DFT results

Within r2SCAN+rVV10, a freestanding ZrO2 membrane with (111) faces and 2 cation layers, derived from the polar oIII polymorph (Pca2_1) (P along c, 1 F⁻ adsorbed on the P+ surface and 1 F substituting for O on the P− surface per 46 Å²) (remark: the same calculation in HSE06 missed its lab check; the k-mesh can miss a band edge) is found to have a bulk-referenced ionization potential of the positively polarized surface of 7.77 eV and an IE from the bulk valence band edge (P⁻ face) of 7.20 eV.